Simulation summary

- near-interface V_O–F defect in the o-Hf0.5Zr0.5O2(100)/a-SiO2 stack, d = 3.0 Å from interface 1, in the o-Hf0.5Zr0.5O2 region: HSE06 (remark: one site in one model; a nearby site is lower; a lower state of another sort isn't counted; not checked against measurements) binding energy (positive if bound) relative to interstitial F 3.5 Å into the orthorhombic Hf0.5Zr0.5O2 (Fermi level at the VBM of orthorhombic Hf0.5Zr0.5O2) 3.23 eV, binding energy (positive if bound) relative to interstitial F 3.5 Å into the orthorhombic Hf0.5Zr0.5O2 (Fermi level at mid-gap of orthorhombic Hf0.5Zr0.5O2) 3.23 eV
- near-interfacial C-site Si in the SiO2/4H-SiC(11-20) system, 0.5 Å inside the 4H-SiC as measured from interface 1, site with 4 bonds to Si: TASK (remark: one site in one model; includes a wider rearrangement of the stack; involves a charge that breaks a bond of the interface's own; the same calculation in HSE06 missed its lab check) transition level above valence band of 4H-SiC (0/-2) 2.30 eV
- As-terminated In0.5Ga0.5As(001)/Al2O3 heterostructure, O atom (bonded to 2 Al at 1.69 to 1.70 Å with an angle of 137°; 3.1 Å from the defect's centre; 1.4 Å into the amorphous Al2O3 from the interface) at an O vacancy (charge 0; 1.0 Å into the amorphous Al2O3 from the interface) in a stack: HSE06 ΔSCF (remark: atoms' shifts narrowly missed their lab check; one small model of the interface; the alloy is an ordered stand-in; includes a wider rearrangement of the stack) core-level O 1s binding-energy shift (relative to the mean line inside the amorphous Al2O3 without the defect) -2.13 eV
- amorphous In-Zn oxide (In:Zn = 1:5), O atom (bonded to 2 In and 1 Zn at 1.91 to 2.13 Å), defect-free, quenched sample 5: HSE06 on r²SCAN geometries (remark: such values missed their lab check; a learned potential made the glass) quadrupole coupling C_Q of ¹⁷O 4.62 MHz
- tellurantimony (antimony telluride), Pt_{Sb}, growth conditions chosen to minimise the dopant's formation energy, chemical potentials of -1.14 eV (Pt) and -0.23 eV (Sb) referenced to the elements: r²SCAN+rVV10 with HSE06 band edges (remark: an unsure finite-size correction; not checked against measurements) formation energy with Fermi level at valence band top (charge +1) 1.07 eV
- the gas-phase ligand exchange SnH2(CH3)2 + BH3 → SnH3(CH3) + BH2CH3: PBE0-D3(BJ)//ωB97X-D3(BJ) (remark: not checked against measurements) reaction enthalpy at 298 K -36.9 kJ/mol
- Co diffusion along the (21-31) twin boundary in hcp Ru: r2SCAN (remark: this method missed its lab check) migration barrier of the pair of substitutional Co and a vacancy on Ru sites (along [-12-1-3]) 1.51 eV, migration barrier of the pair of substitutional Co and a vacancy on Ru sites (in the plane, perpendicular to [-12-1-3]) 1.96 eV, migration barrier of the Co interstitial or interstitialcy (along [-12-1-3]) 1.38 eV, migration barrier of the Co interstitial or interstitialcy (in the plane, perpendicular to [-12-1-3]) 1.97 eV
- amorphous InGaO_x (In/Ga = 1/1), Ga atom (neighbours O at 1.83, 1.85 and 1.86 Å; H at 1.64 Å; nearest metal In at 3.17 Å; 1.64 Å from the defect) at an O vacancy holding one H (charge -1; as H on metal; the missing O was bonded to 1 In and 2 Ga; nearest metals Ga at 1.7 Å, In at 2.0 Å, Ga at 3.0 Å, Ga at 3.5 Å and Ga at 3.5 Å): HSE06 on r²SCAN geometries (remark: such values missed their lab check; a learned potential made the glass; it may ionize in a larger cell; metals trap two of the electrons, and in HSE06 such forms are almost never as stable as charge +1; includes a lasting rearrangement of the glass) quadrupole coupling C_Q of ⁷¹Ga 14.4 MHz, field-gradient asymmetry η 0.49
- α-alumina, Li_{Al}, charge -1, spin 1/2, about C1 symmetry, nucleus: O with 4 Al at 1.87 to 2.01 Å, 2.49 Å from the atom with the most spin: DD-PBE0 on HSE06 geometries isotropic ¹⁷O hyperfine coupling a -18.1 MHz, axial ¹⁷O hyperfine coupling b (A∥ = a + 2b) -17.1 MHz, quadrupole coupling eQVzz/h of ¹⁷O -1.13 MHz, net spin on the atom (in its Voronoi cell) 0.094 electrons
- palladium (Fm-3m), Ar interstitial migration, in its equilibrium configuration Ar kicks out a host Pd atom and occupies its site: r²SCAN + harmonic transition-state theory (remark: not checked against measurements; run without spin, though r2SCAN would give the crystal moments; the small cell strains the interstitial, raising its energy; the small cell strains the saddle, raising its energy; a lower path may have been missed; most of the impurity would be trapped at vacancies, so a measured diffusivity would be lower; reaching this path from the most stable site may cost more) log10 of the diffusivity in m²/s (100 °C) -11.0, log10 of the diffusivity in m²/s (400 °C) -9.5, log10 of the diffusivity in m²/s (800 °C) -8.8, activation energy of diffusion (Arrhenius slope at 400 °C) 0.24 eV, log10 of the diffusion prefactor D0 in m²/s (400 °C) -7.7
- individual Mo adatom at the Re(0001) B-step with triangular microfacets: transition-state theory on PBEsol with r²SCAN+rVV10's prefactor (remark: the same calculation in r2SCAN+rVV10 missed its lab check on barriers) rate per path of hopping along the step's foot (25 °C) 1.9e+07 s⁻¹, rate per path of hopping along the step's foot (100 °C) 1.9e+08 s⁻¹, rate per path of hopping along the step's foot (250 °C) 2.8e+09 s⁻¹, rate per path of hopping along the step's foot (400 °C) 1.2e+10 s⁻¹
- one O2 molecule on free-standing monolayer h-BN with a triangular 16-atom hole (ten B and six N) whose 12 rim atoms are replaced by O, weakly bound in the physisorption well above the upper face, relaxed defect asymmetric between its faces: RPBE-D3(0) on r²SCAN+rVV10 geometries net spin moment 2 μB
- dinickel silicide (Pnma), S interstitial migration, at the energy maximum along the 3D migration pathway, 5 Ni and 2 Si around S, host Ni pushed off regular sites: r2SCAN shortest S-Ni distance 2.01 Å, shortest S-Si distance 2.12 Å, distance of S from the nearest ideal Ni site (a vacated one) 1.32 Å, length of S's hop 2.23 Å
- zircon-type hafnium silicate, Si_{Hf}–Al_{Si} pair, charge -2, spin 1/2, about C1 symmetry, nucleus: O with 2 Si at 1.65 to 1.77 Å and 1 Hf at 2.25 Å, 1.77 Å from the atom with the most spin: DD-PBE0 on HSE06 geometries isotropic ¹⁷O hyperfine coupling a -17.5 MHz, axial ¹⁷O hyperfine coupling b (A∥ = a + 2b) -5.87 MHz, quadrupole coupling eQVzz/h of ¹⁷O 4.08 MHz, net spin on the atom (in its Voronoi cell) 0.031 electrons
- zinc-blende GaAs (F-43m), interstitial Ir, in its lowest form at each charge: HSE06 change in formation energy at a hydrostatic volume change of -1.5% (charge -1, Fermi level at the valence band top) 116 meV, change in formation energy at a hydrostatic volume change of +1.5% (charge -1, Fermi level at the valence band top) -116 meV, change in formation energy at -2% biaxial strain in the (001) plane in the most favourable orientation (charge -1, Fermi level at the valence band top) 30 meV, change in formation energy at +2% biaxial strain in the (001) plane in the most favourable orientation (charge -1, Fermi level at the valence band top) -375 meV, change in formation energy at -1% strain under uniaxial stress along [110] in the most favourable orientation (charge -1, Fermi level at the valence band top) -32 meV, change in formation energy at +1% strain under uniaxial stress along [110] in the most favourable orientation (charge -1, Fermi level at the valence band top) -112 meV
- zirconium silicate (I41/amd), Pd_{Si}: DD-RSH-CAM distance from the Pd atom to its nearest neighbour, O (charge -4) 1.97 Å, displacement of the Pd atom from the lattice site (charge -4) 0.83 Å
- intermediate in the aqueous cleavage of the Si-O bond of Si(CH2CH2CF3)(CH3)2-OSiH3 (a cluster model of a silylated oxide or low-k film) by HF2⁻, 3 further explicit waters, etchant at 1 mol/L, associative path; at this point: adduct: ωB97M-V/SMD//B3LYP-D4 Si-O Wiberg bond order (bond to the leaving group) 0.41, intrinsic atomic orbital charge on the central Si 1.54 e, intrinsic atomic orbital charge on the leaving O -0.97 e, Si-F Wiberg bond order (new bond) 0.35
- reaction Rh(MeCp)* + H* → Rh* + MeCpH* on Rh(100), MeCpH: 1-methylcyclopentadiene: harmonic transition-state theory on rev-vdW-DF2 (remark: this method missed its lab check on barriers; the saddle is only one stage's, and another may be higher; the barrier may be far too high, as the path may not begin at the reactant's lowest pose; DFT didn't follow the whole path) log10 of the backward rate constant in s⁻¹ (300 °C, per site at unit coverages) 6.5
- ordered Hf0.5Zr0.5O2 (Pc), V_{Zr}–W_{Hf} pair, polar orthorhombic phase, Hf and Zr in alternate (001) planes, charge -1, spin 1/2, about C1 symmetry, nucleus: Hf with 7 O at 2.01 to 2.29 Å, 2.12 Å from the atom with the most spin: DD-PBE0 on HSE06 geometries (remark: this charge is never the stable one) net spin on the atom (in its Voronoi cell) -0.009 electrons
- free-standing (100)-cut membrane of rutile-structured SnO2 (P42/mnm) comprising 6 cationic layers, 2×1 surface cell of 30 Å², each face with 1 units of 3 O exchanged for 2 N: LDA on r²SCAN+rVV10 geometries (remark: not checked against measurements) surface energy (mean of both faces, relative to the crystal and free NH3 and H2O at 0 K) 3.57 J/m², energy relative to the bulk rutile (P42/mnm) phase and free NH3 and H2O at 0 K 1128.3 meV per cation, energy change from the bare film (per 3 O replaced by 2 N, taking up NH3 and giving off H2O, negative if favorable) 3.854 eV, magnitude of the difference between its faces' vacuum levels 0.00 eV
- hexagonal lanthanum oxide (P-3m1), Co_{La}, charge 0, spin 2, about Cs symmetry, nucleus: Co with 4 O at 1.83 to 1.95 Å, part of the defect and with the most spin: DD-PBE0 on HSE06 geometries (remark: transition-metal guests' couplings missed their lab check; the orbital term is left out, and may be large) isotropic ⁵⁹Co hyperfine coupling a -117 MHz, axial ⁵⁹Co hyperfine coupling b (A∥ = a + 2b) 45.2 MHz
- gas-phase protolysis Ru(Me-amd)2(CO)2 + CH3OH → Ru(Me-amd)(CH3O)(CO)2 + HMe-amd, HMe-amd: N,N'-dimethylacetamidine, Me-amd: N,N'-dimethylacetamidinate: r²SCAN-D4//ωB97X-D3(BJ) (ωB97X-V for some structures) (remark: the same calculation in ωB97M-V missed its lab check on transition metals' reaction enthalpies) reaction enthalpy at 298 K 93.1 kJ/mol
- 3C-silicon carbide (F-43m), Ag_{Si}, 3C polytype, charge -2, spin 1/2, about C3v symmetry, nucleus: Si with 4 C at 1.82 to 1.90 Å, 4.97 Å from the atom with the most spin, mean of 3 alike: r²SCAN on HSE06 geometries (remark: the isotropic part lacks core polarization) isotropic ²⁹Si hyperfine coupling a -3.26 MHz, axial ²⁹Si hyperfine coupling b (A∥ = a + 2b) -0.85 MHz
- aluminum interfacial diffusion at the coincidence-lattice interface of Cu(111) against W(110), heterointerface cell of 10:8 surface cells at 5.3°, W lattice strained to fit by -0.3% and -2.3%: RPBE (remark: the same calculation in r2SCAN missed its lab check; an idealized interface) migration barrier of the pair of substitutional Al and a vacancy on Cu sites (along [-101]) 0.81 eV, migration barrier of the pair of substitutional Al and a vacancy on Cu sites (along [1-21]) 0.75 eV